Crystal, Symmetry, System, Theory, Remark, Result
amorphous InGaZnO4 cooled from the melt at 270 K/ps, -, "O atom (neighbours Ga at 1.86 Å (which has 4 O), Ga at 1.93 Å (3 O), Zn at 2.06 Å (5 O), In at 2.51 Å (5 O); 2.58 Å from the defect) at an O vacancy holding one H (charge +1; as H on metal; the missing O was bonded to 2 In, 1 Ga and 1 Zn; nearest metals Ga at 1.8 Å, Zn at 2.2 Å, In at 2.6 Å, In at 2.8 Å and Ga at 3.3 Å)", LAK ΔSCF on r2SCAN geometries, "not checked against measurements; a learned potential made the glass; without the cell's charged background, about 0.2 eV higher per unit of positive charge", ΔBE(O 1s) relative to the O mean in the defect-free film 0.41 eV
amorphous SiO2 with 4.1 OH per nm², -, "O atom (in a molecule with no bond to the surface; bonded to C; accepting 2 H bonds from O) of intact adsorbed HCOOH, coverage 0.69 per nm²", r2SCAN ΔSCF on r2SCAN+rVV10 geometries, "not checked against measurements; one small patch, and a learned potential made the glass; the surface is metastable, as it has a lower form", "O 1s binding energy shift relative to O bonded to C in gas-phase HCOOH -0.07 eV; O 1s BE shift, initial-state part (reference: O bonded to C in gas-phase HCOOH) 1.03 eV; O 1s BE shift due to final-state effects, referenced to O bound to C in HCOOH vapor -1.10 eV"
amorphous In2O3, -, "O atom (of a hydroxyl; neighbours In at 2.16 Å (which has 5 O), In at 2.43 Å (6 O), In at 2.44 Å (6 O); H at 0.978 Å; 0.98 Å from the defect) at interstitial H (charge -1; as a hydroxyl; nearest metals In at 2.7 Å, In at 2.7 Å, In at 2.8 Å, In at 3.0 Å and In at 3.1 Å)", r2SCAN ΔSCF, "a learned potential made the glass; it may ionize in a larger cell; metals trap two of the electrons, and in HSE06 such forms are almost never as stable as charge +1; without the cell's charged background, about 0.2 eV higher per unit of positive charge", ΔBE(O 1s) relative to the O mean in the defect-free film 1.04 eV
F/a-Al2O3 at 7.2 F atoms nm⁻², -, "O atom (bonded to C, and to Al of the surface) of intact adsorbed acetylacetone (enol), coverage 0.90 × 10¹⁴ cm⁻²", r2SCAN ΔSCF on r2SCAN+rVV10 geometries, "not checked against measurements; one small patch, and a learned potential made the glass; the surface is metastable, as it has a lower form", chemical shift ΔEb of the O 1s photoelectron line against C-bonded O in acetylacetone vapour 1.35 eV; initial-state part of the O 1s shift (relative to O bonded to C in gaseous Hacac) 1.95 eV; final-state (screening) part of the O 1s shift (relative to O bonded to C in gaseous Hacac) -0.60 eV
SiO2 film on the Si(001) substrate in model 4, -, O atom (bonded to 2 Si at 1.57 to 1.81 Å with an angle of 153°; 0.0 Å from the defect's centre; 3.1 Å into the amorphous SiO2 from the interface) at an O dangling bond (backed by one Si) (charge -1; 3.1 Å into the amorphous SiO2 from the interface) in a stack, r2SCAN ΔSCF on HSE06 geometries, atoms' shifts narrowly missed their lab check; one small model of the interface, O 1s core-level shift (CLS) referenced to the same atom in the defect-free cell -2.62 eV
O(2×2)/Ru(0001) surface with hcp-site O at 1/4 ML coverage, -, "O atom (in Cl3MoO; bonded to Mo) of reacted MoOCl4 (split into Cl3MoO (on O and Ru) and Cl (on Ru)), coverage 0.99 × 10¹⁴ cm⁻²", r2SCAN ΔSCF on r2SCAN+rVV10 geometries, not checked against measurements; other products may be lower, "BE(O 1s) + Φ(adsorbate-free surface) − BE(O 1s, O bonded to Mo in MoOCl4 gas) -3.80 eV; initial-state O 1s chemical shift referenced to Mo-bonded O in the free MoOCl4 molecule, after adding the surface's pre-adsorption work function -1.23 eV; O 1s final-state shift (screening part only) vs. Mo-bonded O in MoOCl4(g), after adding the adsorbate-free surface work function -2.57 eV"
a-ZrO2 on a-Al2O3, -, O atom (bonded to 4 Al at 1.79 to 2.06 Å; 4.5 Å from the defect's centre; 4.1 Å into the amorphous Al2O3 from the interface) at an O vacancy (charge 0; 3.1 Å into the amorphous Al2O3 from the interface) in a stack, PBEsol ΔSCF on HSE06 geometries, atoms' shifts narrowly missed their lab check; one small model of the interface; includes a wider rearrangement of the stack; includes this model's interface dipole, "ΔEB(O 1s) referenced to the average line position inside the a-ZrO2 layer without the defect 1.93 eV; O 1s ΔBE (initial-state part, ref. mean BE inside a-ZrO2 without the defect) 0.86 eV; final-state contribution to the O 1s core-level shift relative to the mean line inside defect-free amorphous ZrO2 1.07 eV"
amorphous phase of In-Ga-Zn-O with 1:4:1 cation stoichiometry, -, "O atom (of a hydroxyl; neighbours Ga at 1.86 Å (which has 4 O), Zn at 2.02 Å (5 O); H at 0.969 Å; 0.97 Å from the defect) at interstitial H (charge +1; as a hydroxyl; nearest metals Ga at 2.3 Å, Zn at 2.5 Å, Ga at 2.5 Å, Ga at 2.5 Å and Zn at 2.8 Å)", r2SCAN ΔSCF, "a learned potential made the glass; without the cell's charged background, about 0.2 eV higher per unit of positive charge", ΔBE(O 1s) relative to the O mean in the defect-free film 1.41 eV
monoclinic zirconium oxide, P21/c, "vacancy–Ga defect pair (VO–GaZr), charge -1, on the O site with 3 Zr at 2.05 to 2.16 Å, atom: O with 1 Ga at 2.08 Å and 3 Zr at 2.20 to 2.27 Å, 2.1 Å from the defect", r2SCAN ΔSCF, such values missed their lab check, O 1s BE shift referenced to the same crystallographic site in the pristine host -0.40 eV; ΔEB(O 1s) relative to the perfect-crystal O site average -0.18 eV; initial-state contribution to the O 1s core-level shift relative to the same site in the perfect crystal -0.17 eV; final-state relaxation contribution to the O 1s BE shift from the perfect-lattice value at the same site -0.23 eV
bare NiAl(110), -, "O atom (bonded to S, and to Al and Ni of the surface) of intact adsorbed SO2, coverage 1.08 per nm²", PBEsol ΔSCF on r2SCAN+rVV10 geometries, not checked against measurements, "BE(O 1s) + Φ(adsorbate-free surface) − BE(O 1s, O bonded to S in SO2 gas) -4.04 eV"
"hydroxylated monoclinic HfO2(-111) surface (2.3 terminal OH/nm², 2.3 bridging OH/nm²)", -, "O atom (bonded to H and C, and to Hf of the surface; donating an H bond to O) of intact adsorbed EtOH, coverage 0.76 × 10¹⁴ cm⁻²", r2SCAN ΔSCF on r2SCAN+rVV10 geometries, not checked against measurements, core-level O 1s binding-energy shift (relative to O bonded to H and C in gaseous EtOH) -0.94 eV; initial-state part of the O 1s shift (relative to O bonded to H and C in gaseous EtOH) 1.05 eV; final-state (screening) part of the O 1s shift (relative to O bonded to H and C in gaseous EtOH) -1.99 eV
monoclinic HfO2(001) on amorphous SiO2, -, O atom (bonded to 1 Si at 1.62 Å and 1 Hf at 1.98 Å with an angle of 139°; bonded to the added Hf; 2.4 Å into the amorphous SiO2 from the interface) at interstitial Hf (charge 0; 1.1 Å into the amorphous SiO2 from the interface) in a stack, r2SCAN ΔSCF on HSE06 geometries, atoms' shifts narrowly missed their lab check; one small model of the interface; includes a wider rearrangement of the stack; atoms move off their sites; includes this model's interface dipole, O 1s XPS chemical shift from the mean line inside the monoclinic HfO2 layer of the defect-free stack 0.12 eV